DFT results

Crystal & Symmetry & Case & Theory & Remark & Result \\
\hline
ZrNbN$_{2}$ & P$\bar{6}$ & - & SevenNet-l3i5 (machine-learned potential) & without LO-TO splitting & highest zone-center phonon frequency 632 cm-1 \\
Ga$_{2}$SbP$_{2}$As & Imm2 & - & SCAN & - & calculated band gap 0.0 eV \\
Ti2MoCN2 & P-3m1 & ε_[1-100] = +0.8%, uniaxial & MACE-MPA-0 (machine-learned potential) & - & volume 10 Å³/atom \\
Lu$_{2}$Ge$_{2}$O$_{5}$ & P$\bar{3}$m1 & external pressure of 1.5 GPa & r²SCAN & - & hole mass (harmonic mean over directions) 1.528 m_e \\
Fe$_{6}$CoPt & P4/mmm & - & PBEsol & - & formation energy 0.0 eV/atom \\
ZrNb$_{5}$ & P2/m & uniaxial strain ∥ [010]: -0.75% & r²SCAN & - & density of states within about 0.2 eV of the Fermi level 1.391 states/eV per atom \\
LaTiPt$_{2}$ & Fm$\bar{3}$m & - & MACE-MPA-0 (machine-learned potential) & not the ground state; without LO-TO splitting & highest zone-center phonon frequency 127 cm-1 \\
ordered In0.25Ga0.25Al0.5Sb & P-4m2 & ε_[110] = -2%, uniaxial & PET-OMAD-S+D3(BJ) (machine-learned potential) & - & volume 29 Å³/atom \\
PtCu$_{5}$ & Cmmm & uniaxial strain ∥ [001]: -1% & MEAM (force field) & - & energy relative to the unstrained cell 0.279 meV/atom; uniaxial stress, positive in tension -0.705 GPa \\
Hf$_{2}$W$_{2}$C$_{3}$ & R$\bar{3}$m & - & PBE & - & density of states within about 0.2 eV of the Fermi level 0.482 states/eV per atom \\
Ti$_{3}$TaO$_{8}$ & P2/m & fixed Ti$_{3}$VO$_{8}$ cell & r²SCAN & - & net magnetic moment 0.1 μB/atom \\
BiVC$_{2}$ & P6$_{3}$mc & - & r²SCAN+rVV10 & doubtful: the gap is so narrow that the bands may be inverted & mean electron effective mass 0.77 m_e \\